Simulation summary

polar orthorhombic (Pca21) HfO2 with Al on 3.12% of the cation sites and V on 3.12% of the cation sites (stress-free, one quasi-random Hf30AlVO64 cell) was studied in HSE06, where its mean static relative permittivity at constant strain equals 24.2, its static dielectric tensor component ε11 at fixed strain, with 1 along the long axis a equals 20.5, its ε22^S (static) equals 26.5 and its low-frequency dielectric constant along [001], the polar axis, at constant strain equals 25.7.
monoclinic CoSb2 (space group P2_1/c, monoclinic) (r2SCAN structure, axes b < a < c) was studied in LAK (remark: its Fermi surface is small, so slight doping could change this greatly), where its vF (Fermi-surface average) equals 3.08 ×10⁵ m/s.
Within HSE06 + transition-state theory with a kT/h prefactor, a Si dangling bond with two Ge back bonds and one O back bond near the interface between a HfO2/SiO2 stack and Si0.75Ge0.25(001) strained to the Si lattice constant (0.4 Å into the Si0.75Ge0.25 from interface 4, the lower (001) face of Si0.75Ge0.25 against SiO2, total charge 0, reaction: Si-H → bare Si + H in a nearby bond) (remark: one path at one site in one model; the bonds that change differ from those named; this method missed its lab check) is found to have a log10(kf/s⁻¹) with zero-point energy correction at 125 °C of -22.8, a log10(kf/s⁻¹) with zero-point energy correction at 400 °C of -8.0, a log10 of the ZPE-corrected reverse rate constant in s⁻¹ at 125 °C of -1.4 and a log10 of the ZPE-corrected reverse rate constant in s⁻¹ at 400 °C of 4.7.
the cleavage of the Y–O bond by HCl in water for the Y(OH)2(H2O)-OY(OH)2(H2O) cluster model of Y2O3 (3 further explicit waters, etchant at 1 mol/L, its parts already together, a path on which the metal first binds the new group) was studied in LC-ωPBE-D3(BJ)/SMD//B3LYP-D4 (remark: this method missed its lab check; the metal has fewer neighbors than in many solids, so may react far more easily than its film; the metal may hold too few waters; ωB97M-V's barriers on metals are below measured ones; forms with a further bridge, which can be much lower, were left out), where its effective activation Gibbs energy at 25 °C (maximum rise above the lowest preceding minimum, reactants included) equals 50.6 kJ/mol and its log₁₀(k_TST/s⁻¹) per bond (25 °C, [preassociated etchant] = 1 M) equals 3.9.
o-Hf0.5Zr0.5O2 (Pbcn) (clamped to the polar phase's (111) plane at +3% biaxial strain, in its own lowest orientation, one quasi-random Hf16Zr16O64 cell) was studied in HSE06 on r2SCAN+rVV10 geometries (remark: not checked against measurements), where its calculated bandgap energy equals 6.09 eV.
wurtzite AlN with Ga on 16.7% of the cation sites and Y on 16.7% of the cation sites (stress-free, one quasi-random Al32Ga8Y8N48 cell) was studied in r2SCAN+rVV10, where its effective CN of N equals 3.7 and its d_mean(N), bond length equals 1.935 angstrom.
Within scalar-relativistic r2SCAN, an isolated neutral Ni–Nb atom pair (lowest electronic state found, spin-unrestricted) is found to have a N↑ − N↓ at 0.6 Å separation of 5, a N↑ − N↓ at 0.7 Å separation of 3, a N↑ − N↓ at 0.8 Å separation of 3, a N↑ − N↓ at 0.9 Å separation of 3, a N↑ − N↓ at 1 Å separation of 3 and a N↑ − N↓ at 1.1 Å separation of 3.
Within HSE06 on r2SCAN+rVV10 geometries, tetragonal HfO2 (P42/nmc) whose cation sites are 3.12% Al and 3.12% Sc and whose O sites are 1.56% vacant for charge compensation (stress-free, one quasi-random Hf30AlScO63 cell) (remark: not checked against measurements; the tetragonal cell is distorted, and is tetragonal only on average) is found to have a calculated bandgap energy (counting any defect levels) of 5.97 eV.